Calculated properties

- orthorhombic SiAsSe (Pnna): r2SCAN and r2SCAN+rVV10 optical permittivity ε_opt 7.55, lattice contribution to the permittivity ε_latt 1.81, refractive index 2.75, birefringence 0.488, sub-gap reflectivity R 0.218, electronic contribution to the polarizability 12.1 Å³ per formula unit